[rev-vdW-DF2] Ni(acac)2 adsorbed on Al/Ni-terminated NiAl(110) precovered with 4.9 C2H5 per nm², 1.64 nm² cell, acac: acetylacetonate: r_max(C–C), adsorbate-internal bonds = 1.51 Å, internal Ni-O bond length of the adsorbate = 1.84 Å, internal C-O bond length of the adsorbate = 1.28 Å